amorphous InGaZnO4 with a low mass density of 5.53 g cm⁻³, O vacancy (charge +1; the missing O was bonded to 2 In, 1 Ga and 1 Zn; nearest metals Ga at 1.7 Å, Zn at 2.0 Å, In at 2.5 Å, In at 2.9 Å and Ga at 3.2 Å) / r²SCAN (remark: not checked against measurements; a learned potential made the glass; this form is never the stable one in HSE06) / rms EPR linewidth ΔB_rms (whole pattern, In, Ga and H hyperfine structure): 57.1 mT / root-mean-square width of the entire electron spin resonance spectrum arising from indium, gallium and hydrogen hyperfine interactions (neglecting the nucleus that broadens it most): 14.3 mT / spin PR (fraction of the ~170-atom supercell): 0.052